AgCuS (Cmcm, orthorhombic)
functional: r2SCAN
electron effective mass along c: 0.55 m₀
effective electron mass in the b direction: 0.56 m₀
effective mass of electrons along the crystallographic a axis: 1.1 m₀

Ca2NbO3N (Cmc21)
functional: r2SCAN
electron effective mass along c: 0.42 m₀
effective electron mass in the b direction: 1.2 m₀
effective mass of electrons along the crystallographic a axis: 5.4 m₀

C₁₁H₁₀BrNO₂ (P2₁, monoclinic)
functional: r2SCAN+rVV10
effective mass of electrons along the crystallographic a axis: 2.4 m₀
effective electron mass in the b direction: 7.1 m₀

Na₃LiPa₂S₆ (C2/m, monoclinic)
functional: r2SCAN
effective mass mn* for electrons 2° away from [101]: 4.7 m₀
effective mass mn* for electrons 3° away from [101̄]: 11 m₀
effective electron mass in the b direction: 13 m₀

CaAlO(BO₃) (Ccc2, orthorhombic)
functional: r2SCAN
effective electron mass in the b direction: 0.51 m₀
electron effective mass along c: 0.55 m₀
effective mass of electrons along the crystallographic a axis: 0.56 m₀

Rb₂LaHgF₈ (P1̄, triclinic)
functional: r2SCAN
electron effective mass along a direction 8° from [001]: 17 m₀
effective mass of electrons at an angle of 9° to the crystallographic a axis: 28 m₀

CsMgPdCl6 (C2)
functional: r2SCAN+rVV10
effective electron mass in the b direction: 5.5 m₀
effective mass mn* for electrons 2° away from [101]: 5.7 m₀
effective mass mn* for electrons 13° away from [101̄]: 46 m₀

Ag₃GeF₇ (Cm, monoclinic)
functional: r2SCAN
effective mass mn* for electrons 15° away from [101]: 0.64 m₀
electron effective mass perpendicular to that direction: 0.57 m₀

BiCdSe₂I (C2/m, monoclinic)
functional: r2SCAN+rVV10
effective electron mass in the b direction: 0.16 m₀
electron effective mass along a direction 2° from [001]: 0.38 m₀
effective mass of electrons at an angle of 2° to the normal of the (100) plane: 1.1 m₀

CsHfCl₁₄ (P1, triclinic)
functional: r2SCAN+rVV10
effective mass of electrons along the crystallographic a axis: 25 m₀

(N₂H₅)₂(C₂N₈) (P1̄, triclinic)
functional: r2SCAN+rVV10
effective mass of electrons at an angle of 16° to the normal of the (100) plane: 3.3 m₀
electron effective mass along a direction 20° from [001]: 5.6 m₀
electron effective mass me* (15° off the b-axis): 18 m₀

LiCN (Pnma, orthorhombic)
functional: r2SCAN
effective mass of electrons along the crystallographic a axis: 1.1 m₀
electron effective mass along c: 1.2 m₀
effective electron mass in the b direction: 1.8 m₀

C₁₂H₁₁Cl₂MnN₅O (Cc, monoclinic)
functional: r2SCAN+rVV10
conduction-band effective mass along the bc-plane normal: 2.4 m₀
effective electron mass in the b direction: 4.1 m₀
electron effective mass along c: 6.3 m₀

Mg₂Ge₂As₃P (C2, monoclinic)
functional: r2SCAN
effective mass of electrons at an angle of 9° to the normal of the (100) plane: 0.20 m₀
effective electron mass in the b direction: 0.22 m₀
electron effective mass along a direction 9° from [001]: 0.23 m₀

Rb₂CuVSe₄ (Fddd, orthorhombic)
functional: r2SCAN+rVV10
effective mass of electrons along the crystallographic a axis: 1.8 m₀
effective electron mass in the b direction: 3.4 m₀
electron effective mass along c: 15 m₀

Fr₂ZnF₄ (I4/mmm, tetragonal)
functional: r2SCAN
electron eff. mass (ab plane): 0.40 m₀
electron effective mass along c: 0.36 m₀

SrZnCmRuO₆ (Pc, monoclinic)
functional: r2SCAN
effective electron mass in the b direction: 1.9 m₀
electron effective mass along a direction 3° from [001]: 4.4 m₀
effective mass of electrons at an angle of 3° to the normal of the (100) plane: 38 m₀

PuHIBr (R3m)
functional: r2SCAN+rVV10
electron eff. mass (ab plane): 9.9 m₀

C₈H₁₈N₂S (P1̄, triclinic)
functional: r2SCAN+rVV10
effective mass of electrons at an angle of 7° to the crystallographic a axis: 4.5 m₀
me* (8° from c*): 14 m₀
electron effective mass me* (6° off the b-axis): 26 m₀

Ag₂MgTiSe₄ (I4̄, tetragonal)
functional: r2SCAN+rVV10
electron eff. mass (ab plane): 1.2 m₀
electron effective mass along c: 2.3 m₀

BiSbS3 (Pnma)
functional: r2SCAN+rVV10
effective mass of electrons along the crystallographic a axis: 0.27 m₀
effective electron mass in the b direction: 0.38 m₀
electron effective mass along c: 0.42 m₀

KSr₂NpCl₈ (Pmmm, orthorhombic)
functional: r2SCAN+rVV10
effective mass of electrons along the crystallographic a axis: 9.1 m₀

SrCaYRuO₆ (Pc, monoclinic)
functional: r2SCAN
effective mass of electrons along the crystallographic a axis: 4.0 m₀
effective electron mass in the b direction: 4.1 m₀
me* (⊥ ab): 40 m₀

CuNbS₃ (Pnma, orthorhombic)
functional: r2SCAN
effective electron mass in the b direction: 0.97 m₀
effective mass of electrons along the crystallographic a axis: 1.9 m₀
electron effective mass along c: 6.8 m₀

OsOF₄ (P2₁/c, monoclinic)
functional: r2SCAN+rVV10
effective mass of electrons at an angle of 3° to the crystallographic a axis: 2.7 m₀
effective electron mass in the b direction: 33 m₀
me* (3° from c*): 47 m₀

Na₅CaBr₇ (Cmcm, orthorhombic)
functional: r2SCAN+rVV10
effective mass of electrons along the crystallographic a axis: 0.50 m₀
effective electron mass in the b direction: 1.6 m₀
electron effective mass along c: 8.9 m₀

Gd3YFe4O12 (Pm)
functional: r2SCAN+U
electron effective mass along c: 2.6 m₀
effective mass of electrons along the crystallographic a axis: 8.1 m₀
effective electron mass in the b direction: 9.3 m₀

Np₂H₂I₃Cl (P3m1, trigonal)
functional: r2SCAN+rVV10
electron eff. mass (ab plane): 1.4 m₀
electron effective mass along c: 22 m₀

Ce2SF4 (R-3m)
functional: r2SCAN+U
electron effective mass along c: 28 m₀

Eu₆Mg₇H₂₆ (C2/m, monoclinic)
functional: r2SCAN
effective mass of electrons at an angle of 10° to the crystallographic a axis: 0.76 m₀
effective electron mass in the b direction: 0.81 m₀
me* (10° from c*): 7.4 m₀

Ba₂GdO₃Br (P4/nmm, tetragonal)
functional: r2SCAN
electron eff. mass (ab plane): 0.56 m₀
electron effective mass along c: 6.8 m₀

SrZnB₂O₅ (C2, monoclinic)
functional: r2SCAN
effective mass mn* for electrons 21° away from [101]: 0.44 m₀
effective electron mass in the b direction: 0.55 m₀
effective mass mn* for electrons 6° away from [101̄]: 0.58 m₀